Computed values

Q: What does ωB97X-D3(BJ) give for gaseous HNiPr2 (name: diisopropylamine)?
A: The Hirshfeld group charge of each CH3 is 0.01 e, the least positive Hirshfeld partial charge among the CH groups is 0.03 e, the most positive stockholder (Hirshfeld) charge on a single CH moiety is 0.04 e and the Hirshfeld charge of the NH group is -0.09 e.

Q: What does ωB97X-D3(BJ) give for gaseous HiPr-fmd (name: N,N'-diisopropylformamidine)?
A: The Hirshfeld group charge of each CH3 is 0.00 e, the least positive Hirshfeld partial charge among the CH groups is 0.03 e, the most positive stockholder (Hirshfeld) charge on a single CH moiety is 0.12 e, the charge from Hirshfeld population analysis on the N atom with no H attached is -0.23 e and the Hirshfeld charge of the NH group is -0.01 e.

Task: estimate the ωB97X-D3(BJ) result for gaseous acac (name: the neutral radical of the acetylacetonato ligand).
Answer: Hirshfeld group charge of each CH3 0.07 e, q_min (Hirshfeld, one C atom without attached H) 0.13 e, highest Hirshfeld charge among C atoms not bonded to H 0.14 e, Hirshfeld (stockholder) charge of each O atom -0.23 e, Hirshfeld charge of the CH group 0.08 e and Hirshfeld spin population ρs of each CH3 group 0.00

Task: estimate the ωB97X-D3(BJ) result for gaseous tBu⁻ (singlet, anion of: tert-butyl radical) (remark: the ion is at best metastable).
Answer: Hirshfeld group charge of each CH3 -0.21 e and charge from Hirshfeld population analysis on the C atom with no H attached -0.37 e

Task: estimate the ωB97X-D3(BJ) result for gaseous dmae⁻ (singlet, anion of: 2-dimethylaminoethoxyl radical).
Answer: Hirshfeld group charge of each CH3 -0.02 e, N partial atomic charge (Hirshfeld) -0.19 e, least positive Hirshfeld partial charge among the CH2 groups -0.16 e, most positive stockholder (Hirshfeld) charge on a single CH2 moiety -0.05 e and O partial atomic charge (Hirshfeld) -0.57 e

Task: estimate the ωB97X-D3(BJ) result for gaseous i-C4H10 (name: isobutane).
Answer: Hirshfeld group charge of each CH3 0.00 e and Hirshfeld charge of the CH group 0.00 e